Simulation summary

## α-cristobalite SiO$_{2}$(101) with a single-silanol density of 4.9 nm⁻², reaction O-Zr(MeCp)2(OMe)* + H2O → O-Zr(MeCp)2(OH)* + MeOH (co-reactant's ligand exchange; following O-H* + Zr(MeCp)2Me(OMe) → O-Zr(MeCp)2(OMe)* + CH4; the grafted Zr is bonded to one O of the surface), computational cell spanning 1.63 nm^2
transition-state theory on rev-vdW-DF2//r²SCAN+rVV10 results
remark: r2SCAN+rVV10 missed its lab check on barriers; a higher saddle may lie on the way
log10 of the rate constant (s⁻¹) for reaction from the adsorbed state at 300 °C: 5.7
log10 of the rate constant (s⁻¹) for reaction from the adsorbed state at 400 °C: 6.6